crystal & symmetry & system & functional & remark & result \\
\hline
Zn$_8$S$_7$Se & P3m1, no. 156 & +0.75% biaxial strain parallel to (0001) & DFT (PBEsol) & - & theoretical bandgap energy 1.63 eV \\
KVSO$_6$ & P2$_1$2$_1$2$_1$, no. 19 & - & DFT-LDA & doubtful: the cell may not be fully relaxed & m$_e$* 1.79 m0 \\
Fe2CoNi5 & Pmmm & - & DFT (PBE) & - & cell volume per atom 11.1 Å³/atom \\
TmAgGe & P-62m, no. 189 & - & DFT-LDA & - & cell volume per atom 19.2 Å³/atom \\
TaNbAs$_2$ & Imm2, no. 44 & - & optB88-vdW & - & cell volume per atom 18.0 Å³/atom \\
Ba$_2$ZrTaO$_6$ & P4/mmm, no. 123 & - & DFT (PBE) & - & N(E) within ~0.2 eV of E$_F$ 0.200 states/eV per atom \\
SiGe & Cm, no. 8 & -0.8% biaxial strain parallel to (010) & r2SCAN meta-GGA & - & cell volume per atom 21.1 Å³/atom \\
Sr4AgCuO8 & C2/m & - & MACE-MPA-0 (machine-learned potential) & - & B$_0$ 100 GPa \\